Simulation summary

Within EAM (force field), Al9Ag2Cu4 (P-1) is found to have a Debye temperature (elastic) of 357.4 K.
W3NbSe6Te2 (P-6m2) was studied in r²SCAN+D3(BJ), where its atomic volume equals 22 Å^3/atom.
Ca5S4Se (C2/m) was studied in r²SCAN+rVV10 (remark: doubtful: it includes the strain energy of another functional's geometry), where its E_f equals -2.5 eV atom⁻¹.
Within DFT-PBEsol, CuNi5 (P-6m2) (ε_biax = -1.5% in the (0001) plane) is found to have a N(E) within ~0.2 eV of EF of 1.605 states/eV per atom, a spin polarisation near the Fermi level of -76.26 %, a maximum site-projected spin moment of 0.612 Bohr magnetons, a MAE (positive for easy axis) of -0.055 meV/atom, a MCA energy density (+ easy axis, − easy plane) of -0.860 MJ/m³ and an orbital magnetic moment μL of the most magnetic species of 0.041 Bohr magnetons.